DFT results

Task: estimate the r2SCAN+rVV10 result for MgSe$_{2}$O$_{5}$ [#60].
Answer: net magnetization 0.00 Bohr magnetons per atom

Task: estimate the optB86b-vdW result for BiZn(OH)Te$_{2}$·3H$_{2}$O [#8].
Answer: crystal density 4.47 g cm⁻³ and formation energy with respect to competing phases 49 meV per atom

Q: What does r2SCAN+rVV10 give for the (130) surface plane of PdKRbP$_{2}$ [#63] (remark: may be polar)?
A: The surface energy per unit area is 0.57 J/m^2.

Q: What does r2SCAN meta-GGA give for In$_{3}$Cu$_{2}$Ge [#115]?
A: The formation energy from the elements is 0.00 eV/atom.

Task: estimate the r2SCAN+rVV10, from the optical spectrum result for In$_{4}$MgN$_{5}$ [#82] (wavelength: 633, thickness: 10).
Answer: plasma frequency ω$_{p}$ of the free electrons 2.62 eV

Q: What does r2SCAN meta-GGA give for TiZr$_{2}$O$_{3}$ [#174]?
A: The formation energy from the elements is -2.83 eV/atom.

Task: estimate the r2SCAN meta-GGA result for MnGe$_{2}$O$_{6}$ [#136].
Answer: calculated energy gap 1.73 eV

Q: What does r2SCAN meta-GGA give for the (10-11) surface of ScGa2RhO6 [R-3m] (remark: perhaps lowered by a distortion)?
A: The surface energy per unit area is 1.59 J/m^2.

Task: estimate the r2SCAN+U result for W4Si3O16 [P-4].
Answer: volume 21.7 Å³ per atom

Task: estimate the r2SCAN+U result for CoBe$_{4}$CuO$_{6}$ [#166].
Answer: net magnetization 0.00 Bohr magnetons per atom

Q: What does PBE0 give for Ba6SrTh(BO3)6 [R-3]?
A: The formation energy from the elements is -3.00 eV/atom.

Q: What does r2SCAN, from the Fermi surface give for RuCuZn4 [Amm2]?
A: The average plasma frequency is 5.08 eV.

Q: What does r2SCAN+rVV10 give for CeNI [P4/nmm]?
A: The bulk modulus K is 38 GPa.

Q: What does r2SCAN meta-GGA give for AgO [#84]?
A: The shear modulus G is 16 GPa and the Young modulus is 46 GPa.

Q: What does r2SCAN+rVV10 give for the (01-18) surface plane of S$_{6}$As$_{4}$O$_{6}$ [#166]?
A: The surface energy per unit area is 0.16 J/m^2.

Q: What does HSE06 hybrid DFT give for Gd2O3 [R-3c]?
A: The calculated energy gap is 5.55 eV.
In experiments on Gd2O3 (bixbyite, Ia-3), the band gap is 5.3 eV.

Task: estimate the HSE06 hybrid DFT result for Zr$_{4}$HfThGe$_{2}$O$_{16}$ [#3] (temperature: 300).
Answer: κ$_{L}$,c (300 K, BTE, HSE06) 1.58 W/mK

Task: estimate the HSE06 hybrid DFT result for W$_{4}$Nb$_{3}$ZrMgLi$_{3}$O$_{24}$ [#146].
Answer: calculated energy gap 4.54 eV

Task: estimate the r2SCAN meta-GGA result for the (100) surface plane of Ti$_{4}$ON$_{4}$ [#87].
Answer: electron work function 3.85 eV

Q: What does r2SCAN meta-GGA give for Ga$_{2}$In$_{2}$ZnHg$_{3}$Cs$_{4}$Te$_{12}$ [#15]?
A: The crystal density is 5.41 g cm⁻³, the formation energy with respect to competing phases is 1 meV per atom and the E$_{coh}$ per atom is 2.52 eV/atom.

Task: estimate the r2SCAN meta-GGA result for W2ReB2C2 [P63mc].
Answer: reflectance at a wavelength of 58.4 nm from time-dependent density functional theory 44.9 %, reflectance at a wavelength of 30.4 nm from time-dependent density functional theory 0.63 %, TD-DFT optical penetration depth δ$_{p}$ at λ = 58.4 nm 5.0 nm and TD-DFT optical penetration depth δ$_{p}$ at λ = 30.4 nm 22.1 nm

Q: What does r2SCAN meta-GGA give for Mg3Al2Si3O12 [Ia-3d]?
A: The net magnetization is 0.00 Bohr magnetons per atom.

Q: What does r2SCAN meta-GGA give for Ti2V3C5 [R-3m]?
A: The shear modulus G is 217 GPa and the Young modulus is 524 GPa.

Q: What does DFT-LDA give for orthorhombic Mo$_{2}$C?
A: The volume is 12.0 Å³ per atom.